Computed values

Q: What does r2SCAN meta-GGA give for Remeika phase La₃Ru₄Sn₁₃?
A: The formation energy is -0.5 eV per atom.

Q: What does r2SCAN meta-GGA give for La2Mg4RuIr (Amm2)?
A: The states at the Fermi level is 0.76 per eV per atom.

Task: estimate the r2SCAN+rVV10 result for CdBiSb (P1).
Answer: volume 28 Å³ per atom

Q: What does HSE06 hybrid DFT give for BaSr7Co2Fe6O24 (Amm2)?
A: The calculated gap of one spin is 1.24 eV.

Task: estimate the r2SCAN+U result for CaInPuCl6 (P-31c).
Answer: quadrupole coupling size (In) 3.59 MHz, highest NQR line (In) 0.589 MHz, field gradient Vzz (Cl) -3.91 ×10²¹ V/m², field gradient's asymmetry (Cl) 0.62, quadrupole coupling size (Cl) 7.73 MHz and highest NQR line (Cl) 4.10 MHz

Task: estimate the r2SCAN meta-GGA result for BaMgAu₂Al (I4̄m2).
Answer: calculated band gap 0.0 eV

Task: estimate the r2SCAN+rVV10 result for Rb₂La₂PaSe₆ (C2/m).
Answer: electron effective mass 3.90 electron masses

Q: What does r2SCAN+rVV10 give for ZrSnSe₃S (Pmn2₁)?
A: The electrons per atom (filled shells, S 3p) is 4.6 and the band centre from the valence band top (filled shells, S 3p) is -2.38 eV.

Task: estimate the r2SCAN meta-GGA result for CaPdAl₃ (I4mm).
Answer: quadrupole coupling size (Pd) 21.2 MHz and highest NQR line (Pd) 6.35 MHz

Task: estimate the r2SCAN meta-GGA result for Sc2Mn2Fe15 (R-3m).
Answer: electrons per atom (filled shells, Sc 3d) 1.9, band centre from the Fermi level (filled shells, Sc 3d) -1.73 eV, electrons per atom (filled shells, Mn 3d) 5.7, band centre from the Fermi level (filled shells, Mn 3d) -2.25 eV, electrons per atom (filled shells, Fe 3d) 6.8 and band centre from the Fermi level (filled shells, Fe 3d) -2.35 eV

Q: What does r2SCAN meta-GGA give for Sc5MgIn2 (Amm2)?
A: The resistivity times mean free path along worst axis is 39.7 ×10⁻¹⁶ Ω m² and the spin polarisation of current is 6 %.

Task: estimate the r2SCAN meta-GGA result for Ca3NpN4 (I4/mmm).
Answer: sizes of spin moments (with spin-orbit coupling, Np) 0.98 μB

Q: What does r2SCAN meta-GGA give for VNiRuIr (Pmmm)?
A: The field gradient Vzz (V) is -1.54 ×10²¹ V/m², the field gradient's asymmetry (V) is 0.14, the quadrupole coupling size (V) is 1.94 MHz, the highest NQR line (V) is 0.415 MHz, the field gradient Vzz (Ni) is -0.71 ×10²¹ V/m² and the field gradient's asymmetry (Ni) is 0.49.

Task: estimate the r2SCAN meta-GGA result for Ti₄ZnSnN₂ (P6̄m2).
Answer: formation energy -1.1 eV per atom

Q: What does r2SCAN meta-GGA give for YPd₂In (P6₃/mmc)?
A: The field gradient Vzz (Y) is -4.57 ×10²¹ V/m², the field gradient's asymmetry (Y) is 0.00, the field gradient Vzz (Pd) is -1.23 ×10²¹ V/m², the field gradient's asymmetry (Pd) is 0.00, the quadrupole coupling size (Pd) is 19.6 MHz and the highest NQR line (Pd) is 5.88 MHz.

Q: What does r2SCAN meta-GGA give for CaRh₂Ga₂ (P4/mbm)?
A: The states at the Fermi level per eV per atom of its element (Ca 3d) is 0.17, the states at the Fermi level per eV per atom of its element (Rh 4d) is 0.35, the states at the Fermi level per eV per atom of its element (Ga 4s) is 0.027 and the states at the Fermi level per eV per atom of its element (Ga 4p) is 0.27.

Q: What does r2SCAN meta-GGA give for Pd₉GaSb₂ (P4/mmm)?
A: The field gradient Vzz (Ga) is 0.00 ×10²¹ V/m², the field gradient Vzz (Sb) is 2.22 ×10²¹ V/m², the field gradient's asymmetry (Sb) is 0.00, the quadrupole coupling size (Sb) is 29.2 MHz and the highest NQR line (Sb) is 8.75 MHz.

Q: What does r2SCAN + spin-orbit coupling give for PaMnH₆ (R3̄m)?
A: The valence spin splitting is 0.00 meV, the valence spin splitting coefficient α is 0.00 eV Å, the conduction spin splitting is 0.00 meV and the conduction spin splitting coefficient α is 0.00 eV Å.

Q: What does r2SCAN meta-GGA give for Ba₂Sr₅Au₄ (C2/m)?
A: The volume is 37 Å³ per atom.

Task: estimate the r2SCAN meta-GGA result for Fe₆RhPd (Cmmm).
Answer: absorption of a small sphere in water (400 to 700 nm) 15 μm²/μm³ and absorption of a small sphere in water (700 to 1350 nm) 4.8 μm²/μm³

Q: What does r2SCAN meta-GGA give for MgRuBi (P4/nmm)?
A: The interband ε2 (0.5 eV) is 6.0, the interband ε2 (0.75 eV) is 6.8, the interband ε2 (1 eV) is 10, the interband ε2 (1.25 eV) is 14, the interband ε2 (1.5 eV) is 12 and the interband ε2 (2 eV) is 13.

Task: estimate the r2SCAN+rVV10 result for C₉H₁₄O₃ (P1̄).
Answer: elastic constant (C11) 21.5 GPa, elastic constant (C12) 10.4 GPa, elastic constant (C13) 7.2 GPa, elastic constant (C22) 21.1 GPa, elastic constant (C23) 11.7 GPa and elastic constant (C33) 22.1 GPa

Q: What does r2SCAN meta-GGA give for Mg3Ga (I4/mmm)?
A: The interband ε2 (0.5 eV) is 34, the interband ε2 (0.75 eV) is 42, the interband ε2 (1 eV) is 53, the interband ε2 (1.25 eV) is 53, the interband ε2 (1.5 eV) is 46 and the interband ε2 (2 eV) is 17.

Q: What does r2SCAN meta-GGA give for Pd₇Al₂Sn (I4/mmm)?
A: The reflectance (450 nm) is 56 %, the reflectance (550 nm) is 58 %, the reflectance (633 nm) is 59 % and the reflectance (650 nm) is 61 %.

Task: estimate the r2SCAN meta-GGA result for Sc₆P₅Se (C2/m).
Answer: field gradient Vzz (Se) -0.19 ×10²¹ V/m² and field gradient's asymmetry (Se) 0.59

Task: estimate the r2SCAN+rVV10 result for C₄H₂P₂OCl₄ (P4̄2₁m).
Answer: electron effective mass 6.60 electron masses

Q: What does r2SCAN meta-GGA give for Ba6Ga5O (R-3c)?
A: The mean Bader charge (Ba) is 1.11 e, the mean Bader charge (Ga) is -1.03 e and the mean Bader charge (O) is -1.48 e.

Q: What does r2SCAN meta-GGA give for ZrPd₇Ge₂ (I4/mmm)?
A: The mean Bader basin volume (Zr) is 12.6 Å³, the mean Bader basin volume (Pd) is 17.6 Å³ and the mean Bader basin volume (Ge) is 13.1 Å³.

Task: estimate the r2SCAN+rVV10 result for SrSb₃ (C2/m).
Answer: absorption of a small sphere in water (400 to 700 nm) 9.4 μm²/μm³ and absorption of a small sphere in water (700 to 1350 nm) 2.8 μm²/μm³

Task: estimate the r2SCAN+rVV10 result for AuSbTe₂ (R3̄m).
Answer: states at the Fermi level per eV per atom of its element (Au 5d) 0.11, states at the Fermi level per eV per atom of its element (Sb 5s) 0.083, states at the Fermi level per eV per atom of its element (Sb 5p) 0.29, states at the Fermi level per eV per atom of its element (Te 5s) 0.019 and states at the Fermi level per eV per atom of its element (Te 5p) 0.30

Q: What does HSE06 hybrid DFT give for Ra₂CoReO₆ (Fm3̄m)?
A: The calculated least direct gap is 1.25 eV.

Q: What does r2SCAN meta-GGA give for Ca₂IrC (P4/mmm)?
A: The states at the Fermi level per eV per atom of its element (Ca 3d) is 0.38, the states at the Fermi level per eV per atom of its element (Ir 5d) is 0.29 and the states at the Fermi level per eV per atom of its element (C 2p) is 0.21.